First-principles data

[r2SCAN meta-GGA] S_Si at the coincidence-site-lattice interface between Si-terminated NiSi2(111) and O-terminated α-quartz SiO2(0001), substituting for Si 2.2 Å from the interface plane, one solute atom per 0.88 nm², matched at 7:4 surface cells, rotated by 19.1°, SiO2 strained by 2.4% and 2.4% (remark: not checked against measurements; an idealized interface, with no sites tried inside the SiO2; the partner has distorted): segregation energy relative to a substitutional site in bulk NiSi2 (negative = favorable segregation) = -1.17 eV